Calculated properties

* monoclinic Zr2Mo (space group C2/m): r²SCAN absorptive part ε_2 of the interband dielectric function averaged from 800 to 2500 nm 45
* monoclinic MgCd2NpO6 (space group P2_1/c): r2SCAN+U n(Cd 4d) per atom summed over filled states 9.9, mean energy of the filled cadmium 4d states measured from the valence band edge -6.67 eV, n(Np 6d) per atom summed over filled states 1.8, mean energy of the filled neptunium 6d states measured from the valence band edge -3.57 eV, n(Np 5f) per atom summed over filled states 3.6, mean energy of the filled neptunium 5f states measured from the valence band edge -1.44 eV
* orthorhombic strontium tellurite (space group Pnma): r²SCAN VB1–VB2 splitting 0.01 eV
* TlCr5Se8 (space group C2/m): r²SCAN hole effective mass m_h* at 17° to the [10−1] axis 0.74 mₑ, m*_h,b 2.0 mₑ, hole effective mass m_h* at 23° to the [101] axis 5.9 mₑ
* orthorhombic Rb2Pd(NO2)2Cl2 (space group Cmce): r²SCAN VB1–VB2 splitting 0.57 eV
* BiGaF6 (space group R-3): r2SCAN shifted to the HSE06 gap+SOC zero-frequency electronic refractive index 1.62, optical permittivity ε_opt 2.64, refractive index at a wavelength of 589 nm 1.65, double refraction at long wavelengths 0.005, birefringence (λ = 589 nm) 0.005, Abbe number V_d 37
* orthorhombic GaPSe4 (space group C222_1): HSE calculated E_g 1.90 eV
* Sr2NiRuIn4 (space group Amm2): r²SCAN (ρλ)_max (worst transport axis) 35.0 ×10⁻¹⁶ Ω m²
* hexagonal Hf3RhPd2Ga3 (space group P-6): r²SCAN nearest-neighbour Pd–Ga distance 2.58 Å, nearest-neighbour Rh–Ga distance 2.68 Å, nearest-neighbour Hf–Rh distance 2.74 Å
* trigonal Tl3Bi2Cl9 (space group P321): r2SCAN+rVV10 calculated E_g^dir (with SOC) 2.56 eV
* monoclinic TaPdPt3 (space group C2/c): r²SCAN Ta 5d contribution to N(E_F) in states per eV per Ta atom 0.73, Pd 4d contribution to N(E_F) in states per eV per Pd atom 0.48, Pt 5d contribution to N(E_F) in states per eV per Pt atom 0.54
* orthorhombic Ba2Ag2Au3 (space group Cmcm): r²SCAN heat of formation -0.57 eV/atom
* orthorhombic VFe14Ir (space group Cmmm): r²SCAN distance between nearest iron atoms 2.44 Å, nearest-neighbour Fe–Ir distance 2.51 Å, nearest-neighbour V–Fe distance 2.51 Å
* monoclinic Ca2ScHfBi4 (space group P2/m): r2SCAN+rVV10 color coordinate L* 66, redness (a*) 6, CIELAB b* 4, C* 7
* tetragonal Hf2NbCo (space group P4/mmm): r²SCAN spectral extent of optical hyperbolicity 0.00 eV, absorptive part ε_2 of the interband dielectric function averaged from 800 to 2500 nm 43
* orthorhombic Y12Co5In (space group Immm): r²SCAN distance between nearest cobalt atoms 2.16 Å, nearest-neighbour Y–Co distance 2.78 Å, nearest-neighbour Y–In distance 3.39 Å